DFT results

When the (100) facet of InGaAs₂ (space group P-4m2, No. 115) (10.4 Å thick) is calculated with GGA-PBEsol, the computed electronic band gap is 0.64 eV. In experiments on Ga0.5In0.5As (alloy, F-43m), the band gap is 0.72 eV (polycrystal, 300 K, direct, n = 5e16 to 2.5e18 cm-3, photoconductivity). When Ta₂CdBr₆ (space group C2/m, No. 12) is calculated with HSE06+D3(BJ), the computed electronic band gap is 0.00 eV. When Hg₂ZnSTe₂ (space group P3m1, No. 156) is calculated with HSEsol, the computed electronic band gap is 0.00 eV. We ran HSE on KHS (space group Cc, No. 9) and found that its computed electronic band gap is 4.15 eV. We ran HSE on Cs₂SrZn₂Se₄ (space group C2/m, No. 12) and found that its computed electronic band gap is 2.78 eV. When ZrCoSi (space group Pnma, No. 62) is calculated with PBEsol+DMFT, the computed electronic band gap is 0.00 eV. We ran HSE on the (100) facet of YbRu₂Ge₂ (space group I4/mmm, No. 139) (8.4 Å thick) and found that its computed electronic band gap is 0.00 eV. When DyAgSn (space group P6₃mc, No. 186) is calculated with SCAN+rVV10, the computed electronic band gap is 0.00 eV. We ran HSE on Ta5Fe (space group C2/m) and found that its computed electronic band gap is 0.00 eV. When a sheet of Ta2NbMo2S10 (space group Cm) (2 layers) is calculated with vdW-DF, the computed electronic band gap is 0.00 eV. When the (010) surface of CuZnGaSe3 (space group Cm) (5.9 Å film) is calculated with HISS, the computed electronic band gap is 2.29 eV. We ran WC on the (100) facet of Ta₅Pd (space group Cmmm, No. 65) (9.2 Å thick) and found that its computed electronic band gap is 0.00 eV. When the (010) facet of ZrTaW₂C₄ (space group P2₁/m, No. 11) (4.7 Å thick) is calculated with r2SCAN+D3(BJ)+SOC, the computed electronic band gap is 0.00 eV. We ran HSE on a (010) film of Ta2NbP (about 14 Å thick (on the ordered crystal's own axes), with V for the outermost Nb) and found that its computed electronic band gap is 0.00 eV. When Cs2LiAgBr4 (space group P4mm) is calculated with r2SCAN+D3(BJ), the computed electronic band gap is 2.67 eV. When the (010) facet of WCrO₄ (space group Cmmm, No. 65) (10.0 Å thick) is calculated with HSE (remark: not the ground state), the computed electronic band gap is 0.00 eV.